Computed values

| Compound | Space group | Case | Theory | Remark | Result |
|---|---|---|---|---|---|
| AlInLi2 | Fm-3m | at the lattice parameters of Li2AgAl | PBE | - | lowest optical phonon at the zone centre (negative if imaginary) 169.7 cm⁻¹ |
| LiK5S6 | Amm2 | - | SevenNet-0+D3(BJ) (machine-learned potential) | doubtful: it relaxed to a cell whose proportions differ from the given one's by over 8% | energy of formation -1.03 eV per atom |